mBEEF run on Ta2P3 (space group C2/m) finished: density of states within about 0.2 eV of the Fermi energy = 0.472 states/eV per atom
LAK run on Hf1 N2 W1 (space group P-6), (10-10) plane strained biaxially by +0.8% finished: density of states within about 0.4 eV of the Fermi energy = 0.155 states/eV per atom
r2SCAN+rVV10 run on Ni5 Ru4 (space group I4/mmm), constrained to the Fe4Ni5 lattice finished: calculated energy band gap = 0.0 eV
r2SCAN run on Al2 Ca1 P2 (space group R-3m) finished: crystal density = 2.425 g cm⁻³, avg. NN distance rNN = 2.528 Å, cell length a = 3.841 Å, length of lattice vector c = 25.09 Å, P-site bond length averaged over the 3 nearest neighbours = 2.429 Å
PBEsol run on Mn3SnN (space group Cmcm) finished: density of states within about 0.2 eV of the Fermi energy = 0.832 states/eV per atom, spin polarization near EF = -39.62 %, G_Hill = 47.36 GPa, VRH-averaged elastic modulus E = 128.9 GPa, maximum atom-resolved spin moment = 2.307 Bohr magnetons, Hill-averaged Poisson ratio = 0.361; vs observed: Mn3SnN (T1 tetragonal (c/a > 1)): ordered moment = 3.5 μB (for Mn, Mn(III) site, approximate, preliminary data, neutron diffraction)
LDA run on Ba3 Cd1 O4 (space group Cmmm) (remark: without LO-TO splitting) finished: ω_max(Γ) = 456 cm⁻¹
MACE-MPA-0 (machine-learned potential) run on Br6 K2 Ta1 (space group Fm-3m) finished: volume = 34 Å3/atom
SevenNet-0 (machine-learned potential) run on Au4 Mg1 Ti1 (space group Cmmm) finished: volume = 18 Å3/atom
r2SCAN run on As4 Pb2 Si1 Sn1 (space group I-42m) finished: enthalpy of formation = 0.1 eV atom⁻¹
PBEsol run on C3 In3 Ti1 (space group P6_3/mmc) finished: elastic tensor component C33 = 100.1 GPa, elastic tensor component C44 = 28.27 GPa, Hill-averaged Poisson ratio = 0.347, longitudinal acoustic velocity (polycrystalline average) = 4.828 km/s, isotropic aggregate VS = 2.335 km/s, Debye temperature (elastic) = 316.8 K
HSE06 run on Nb5 Si3 (space group I4/mcm), under uniaxial strain of -1.5% in the [100] direction finished: calculated energy band gap = 0.0 eV; vs observed: unstrained Nb5 Si3 (I4/mcm): band gap = 0 eV (metallic, no gap)
LDA run on Fe1 Mn1 Ni3 (space group Cmcm), external pressure of 10 GPa finished: net magnetic moment μ = 1.6 μ_B/atom
r2SCAN run on Cs6 O1 Se2 (space group P-3m1) finished: volume = 39 Å3/atom
SCAN run on SnGe (space group P21) finished: volume = 26 Å3/atom
HSEsol run on GaB3N2P2, sheet, +1% uniaxial strain in its plane, at right angles to a shortest lattice vector finished: calculated lowest direct bandgap = 3.075 eV
PET-MAD-S 1.6 (machine-learned potential) run on Y2NBi (space group P4/nmm) finished: elastic tensor component C44 = 22.32 GPa, Hill-averaged Poisson ratio = 0.335
r2SCAN run on Ca1 O3 Zr1 (space group P4/mbm) finished: strong-absorption edge at α = 10 × 10⁴ cm⁻¹ = 4.762 eV, reflectivity at 589 nm = 12.82 %, RI at 589 nm = 2.115, k (589 nm) = 0.000, RI at 193 nm = 2.687, k (193 nm) = 1.063; vs observed: Ca1 O3 Zr1 (orthorhombic perovskite, Pnma): refractive index = 2.06 (at 589 nm, greatest principal value)
LDA run on BaZrNi2Sb2 (space group R3m) finished: volume = 22 Å3/atom
AM05 run on H4 K2 Ni1 (space group I4/mmm) finished: density of states within about 0.2 eV of the Fermi energy = 0.182 states/eV per atom
r2SCAN+rVV10 run on C1 O2 (space group Cmce), external pressure of 1 GPa finished: lowest q = 0 optical phonon frequency ν_opt (minus sign if imaginary) = 76.34 cm⁻¹
r2SCAN run on CsNa2TaSe4 (space group I-42m), on the lattice of CsNa2VSe4 finished: G_Hill = 7.00 GPa, VRH-averaged elastic modulus E = 19.16 GPa, elastic tensor component C11 = 46.92 GPa, elastic tensor component C12 = 22.75 GPa, elastic tensor component C13 = 14.61 GPa
HSE06+D3 run on C1 I2 Se4 (space group Pna2_1), external pressure of 4 GPa finished: effective mass of electrons = 0.34 m_0
HSE06 run on O4 Pt1 Se1 (space group Cmcm), external pressure of 7.5 GPa finished: calculated energy band gap = 1.9 eV
MACE-MPA-0 (machine-learned potential) run on W3Mo2Ru3 (space group Pm), at 20 GPa finished: volume = 14 Å3/atom